{"formula": "Fe5NiGa2", "sg": "No. 139", "xc": "PET-OMat-S (machine-learned potential)", "remark": "doubtful: the cell and its end members may not have kept one structure", "ΔH_mix relative to Fe3Ga (Pm-3m) and Ni3Ga (Pm-3m) [meV per atom]": 12.64}